Computed values

According to r2SCAN meta-GGA, AcCsSe2 [P63/mmc] (-0.8% isotropic strain within the (11-20) plane) has a static dielectric constant of 10.6.